[vdW-DF2] Mg2PdNi (P4/mmm, tetragonal) (remark: doubtful: it relaxed to a cell whose proportions differ from the given one's by over 8%): electronic DOS in a window of about ±0.2 eV centered on the Fermi energy = 0.501 states/eV per atom, Fermi velocity averaged over the Fermi surface = 5.276 10⁵ m/s
[r2SCAN+D3(BJ)] sodium metatantalate (NaTaO3) (R-3, rhombohedral): theoretical Eg = 5.25 eV; vs lab value: NaTaO3 (phase not stated): band gap 4.0 eV (powder, NiO-loaded photocatalyst)